| Crystal | System | Theory | Remark | ⁷¹Ga quadrupole coupling constant (C_Q) [MHz] | Quadrupolar asymmetry parameter η_Q |
|---|---|---|---|---|---|
| a-InGaZnO4 (cooling rate 270 K/ps) | Ga atom (neighbours O at 1.83, 1.86, 1.88 and 1.95 Å; nearest metal Ga at 2.96 Å; 2.15 Å from the defect) at an O vacancy (charge +2; the missing O was bonded to 1 In, 2 Ga and 1 Zn; nearest metals Ga at 2.1 Å, In at 2.2 Å, Ga at 2.3 Å, Zn at 2.4 Å and Ga at 3.6 Å) | LAK on r2SCAN geometries | such values missed their lab check; a learned potential made the glass | 47.6 | 0.30 |